Simulation summary

Compound	Symmetry	Theory	Result
LaPd<sub>2</sub>In<sub>3</sub>	P6/mmm, No. 191	r2SCAN	absorptive part of the interband relative permittivity at 0.5 eV 15; absorptive part of the interband relative permittivity at 0.75 eV 12; absorptive part of the interband relative permittivity at 1 eV 14; absorptive part of the interband relative permittivity at 1.25 eV 13; absorptive part of the interband relative permittivity at 1.5 eV 21; absorptive part of the interband relative permittivity at 2 eV 11
CsScInTe<sub>3</sub>	P2<sub>1</sub>/m, No. 11	r2SCAN+rVV10	avg. Bader vol. (Cs) 38.9 Å3; avg. Bader vol. (Sc) 11.8 Å3; avg. Bader vol. (In) 25.8 Å3; avg. Bader vol. (Te) 46.0 Å3
Ca<sub>3</sub>Rh<sub>2</sub>Cu	P4/mmm, No. 123	r2SCAN	absorptive part of the interband relative permittivity at 0.5 eV 63; absorptive part of the interband relative permittivity at 0.75 eV 64; absorptive part of the interband relative permittivity at 1 eV 37; absorptive part of the interband relative permittivity at 1.25 eV 24; absorptive part of the interband relative permittivity at 1.5 eV 19; absorptive part of the interband relative permittivity at 2 eV 11
Ag<sub>2</sub>MnSe<sub>3</sub>	C2/c, No. 15	r2SCAN	ρλ product along the least favorable axis 118 ×10⁻¹⁶ Ω m²; degree of transport spin polarisation 26 %
C<sub>5</sub>H<sub>9</sub>ClN<sub>6</sub>O<sub>2</sub>	P2<sub>1</sub>, No. 4	r2SCAN+SOC	hole-band spin splitting 0.00 meV; spin-splitting energy ΔE (CB) 0.00 meV
Ca<sub>2</sub>Ag<sub>3</sub>	Cmce, No. 64	r2SCAN	Fermi-level DOS projected onto Ca 3d orbitals (per eV per Ca atom) 0.45; Fermi-level DOS projected onto Ag 4d orbitals (per eV per Ag atom) 0.036
ZrFe<sub>4</sub>Zn	F-43m, No. 216	r2SCAN	mean Bader charge on zirconium atoms 1.45 e; mean Bader charge on iron atoms -0.35 e; mean Bader charge on zinc atoms -0.06 e
Sr2YOsO6	P21/c	r2SCAN	band-gap shift per unit pressure -5.8 meV/GPa; calculated band gap volume deformation potential 0.89 eV; calculated a<sub>V</sub> (lowest direct gap) 0.82 eV; log-log slope of magnetic moment versus volume 0.10; hydrostatic bulk modulus 153 GPa